{"formula": "SrCa5O6", "sg": "C2/m", "case": "F_{O} defect, 8j site at (0.24, 0.33, 0.75)", "xc": "HSE06", "(+1/0) defect level above the top of the valence band [eV]": 5.16, "(+1/0) defect level below the bottom of the conduction band [eV]": 0.03}
{"formula": "rutile tin(IV) oxide", "case": "Al_{Sn}-In_{Sn} complex", "xc": "r²SCAN", "remark": "the host may rearrange around Al_Sn–In_Sn(+1)", "(+1/0) defect level above the top of the valence band [eV]": -0.38}